Within PBE0-D3(BJ), gaseous InMeCl2 is found to have an In-C bond distance, center to ligand of 2.126 angstrom, an In-Cl bond distance, center to ligand of 2.325 angstrom, a central In atomic charge from intrinsic atomic orbitals of 1.01 e and an atoms-in-molecules (AIM) charge of the central In atom of 1.46 e.
Within HSE06 on r2SCAN geometries, an O atom (bonded to 1 In and 3 Zn; 3.92 Å from the defect) at an O vacancy holding two H (charge +2; as one H on metal and a hydroxyl; the missing O was bonded to 4 Zn; nearest metals Zn at 2.0 Å, Zn at 2.3 Å, Zn at 2.3 Å, Zn at 2.3 Å and Zn at 3.5 Å) in amorphous indium gallium zinc oxide with an atomic ratio of In:Ga:Zn = 1:1:4 (remark: such values missed their lab check; a learned potential made the glass; the sign means little, as η is near 1) is found to have a C_Q(¹⁷O) of -3.53 MHz.
Interstitial carbon (C_i) diffusion in Si (elemental silicon) (path: the lowest for long-range travel, charge 0) was studied in DFT (PBEsol), where its migration barrier equals 0.46 eV.
A C atom (bonded to 3 H and C) of intact adsorbed RuCpEt(CO)2 on amorphous Al2O3 surface at a coverage of 7.2 OH per nm² (θ = 0.90 nm⁻²) was studied in HSE06 ΔSCF on r2SCAN+rVV10 geometries (remark: not checked against measurements; one small patch, and a learned potential made the glass; the surface is metastable, as it has a lower form), where its core-level C 1s binding-energy shift (relative to C bonded to 3 H and C in gaseous RuCpEt(CO)2) equals -0.26 eV.
Within ωB97M-V//r2SCAN+rVV10, the reaction Hf* + TMEDA(g) → Hf(TMEDA)* (TMEDA = tetramethylethylenediamine) at a top Hf atom (originally bonded to already come out onto the surface, 6.3 Å from its site, and has 6 F) on fluorinated (-111) facet of m-HfO2 carrying 18.3 F per square nanometre (on a reconstructed surface, cell area 1.31 nm²) (remark: not checked against measurements; the surface has many rebuilt forms, and lower ones may exist; the surface is metastable, as it has a lower form) is found to have a reaction energy for uptake of the ligand of -2.91 eV.
Within HSE06 on r2SCAN geometries, an O atom (of a hydroxyl; neighbours Zn at 1.93 Å (which has 4 O), Ga at 1.96 Å (6 O); H at 0.992 Å; 0.99 Å from the defect) at interstitial H (charge -1; as a hydroxyl; nearest metals Zn at 2.2 Å, Ga at 2.2 Å, Ga at 2.6 Å, Zn at 2.8 Å and In at 3.1 Å) in amorphous InGaZnO4 (remark: such values missed their lab check; a learned potential made the glass; metals trap two of the electrons, and in HSE06 such forms are almost never as stable as charge +1; includes a lasting rearrangement of the glass; the sign means little, as η is near 1) is found to have a C_Q(¹⁷O) of -4.61 MHz and an electric field gradient asymmetry parameter of 0.95.
Within r2SCAN+rVV10, Co_4 cluster on graphene (most stable isomer not lying flat on the surface) is found to have a minimum intra-cluster Co-Co bond length of 2.26 angstrom, a nearest-neighbor distance to a surface C atom of 2.05 angstrom, a total Bader charge of the cluster of 1.03 e, a ms of the cluster (Hirshfeld, net) of 6.9 μ_B and a binding energy of the cluster to the surface, relative to the free cluster in the same frozen geometry (positive if bound) of 1.87 eV.
the reaction Ru(C2H5)Cp(CO)2* → Ru(CH3CH)Cp(CO)2* + H* on Ru(0001) precovered with 3.8 NH per nm² (in-plane cell area 1.59 nm²) was studied in harmonic transition-state theory on r2SCAN+rVV10//rev-vdW-DF2 (remark: the same calculation in rev-vdW-DF2 missed its lab check on clean surfaces' barriers; may be too fast, as any rise to the separated fragments isn't counted), where its 200 °C forward rate constant, log10(k/s⁻¹) equals 8.4, its 300 °C forward rate constant, log10(k/s⁻¹) equals 9.3, its 400 °C forward rate constant, log10(k/s⁻¹) equals 9.9 and its log10 of the reactive sticking coefficient at 300 °C, neglecting site blocking by the layer equals 0.0.